When Al(CH3CH(CH2)CH3)(acac) adsorbed on Al/Rh-terminated RhAl(110) (acac: acetylacetonate) is calculated with rev-vdW-DF2, the nearest-neighbour Al_ads–Rh_surf distance is 2.50 Å, the d_min(Al_ads-Al_surf) is 2.76 Å, the nearest-neighbour C_ads–Rh_surf distance is 2.23 Å, the nearest-neighbour O_ads–Al_surf distance is 1.87 Å, the length of the Al–C bond in the adsorbed state is 1.97 Å and the r_max(C–C), adsorbate-internal bonds is 1.54 Å.
We ran rev-vdW-DF2 on Al(CH3)F2 adsorbed on Rh(111) (remark: some starts fell apart, so it may be short-lived) and found that its nearest-neighbour Al_ads–Rh_surf distance is 2.57 Å, its nearest-neighbour F_ads–Rh_surf distance is 2.29 Å, its length of the Al–C bond in the adsorbed state is 1.96 Å, its length of the C–H bond in the adsorbed state is 1.10 Å and its length of the Al–F bond in the adsorbed state is 1.74 Å.